- CaPtZn11 in C2/m: r2SCAN meta-GGA states at the Fermi level 0.30 per eV per atom
- Sr2Ni9Ga in Cmmm: r2SCAN meta-GGA nearest neighbours (Ni–Ni) 2.42 Å, nearest neighbours (Ni–Ga) 2.47 Å, nearest neighbours (Sr–Ni) 2.89 Å